Formula & Space group & System & Theory & Remark & Result \\
\hline
cubic Ca3MgN & Pm-3m & - & WC & - & cell volume per atom 24.4 Å^3/atom \\
beta-strontium cyanamide & R-3m & - & HSE06 & - & calculated VBM–CBM gap 4.37 eV \\
rhombohedral KClF2 & R-3m & - & LDA & - & m_e* 1.24 mₑ \\
monoclinic Ba2SrTeS2 & Cm & - & TM & doubtful: it includes the strain energy of another functional's geometry & mixing enthalpy with respect to P-3m1 Ba2SrS3 and P-3m1 Ba2SrTe3 50.33 meV per atom \\
tetragonal In6ZnGeN8 & P-42m & - & PET-OMAD-S (machine-learned potential) & - & formation energy -0.04 eV atom⁻¹ \\
stannite copper manganese tin selenide & I-42m & +2% biaxial strain parallel to (001), zero out-of-plane strain & HSE06 & - & total magnetic moment per atom 0.62 μ_B/atom \\
trigonal Pb2SrS3 & P-3m1 & - & TASK & - & hole effective mass (harmonic mean over directions) 0.331 mₑ \\
rhombohedral Ga2Al3P2Bi3 & R3m & - & PET-MAD-S 1.6 (machine-learned potential) & - & cell volume per atom 27.0 Å^3/atom \\
orthorhombic CdZn3TeS3 & Amm2 & - & PBEsol & - & v_t (polycrystal) 2.228 km/s; θ_D from elastic constants 262.9 K \\
monoclinic LaAlSe2 & P21 & - & PBEsol & without LO-TO splitting & highest Γ-point phonon frequency 317 cm⁻¹ \\
tetragonal YScGa & P4/nmm & at the lattice parameters of YScSn & HSEsol & - & calculated VBM–CBM gap 0.00 eV \\
monoclinic Mo2TiTe6 & C2/m & - & BEEF-vdW & doubtful & DOS within ~0.2 eV of E_F 0.395 states/eV per atom \\